## Mo₃Al intermetallic in No. 223, O interstitial, another low site, O next to 1 Al and 2 Mo, 1.41 Å from the nearest ideal Al site
PBEsol on rescaled r2SCAN geometries results
remark: not checked against measurements
ΔE without ZPE vs. the lowest-energy r2SCAN site (O next to 1 Al and 3 Mo): 0.14 eV